Computed values

According to r²SCAN+rVV10, C14H10Br2Cu2N4 (P21/c) has an electron effective mass m* of 2.20 m_e.
According to r²SCAN+U, RbNp(PO4)2 (C2/m) has a Np local moment of 1.83 Bohr magnetons.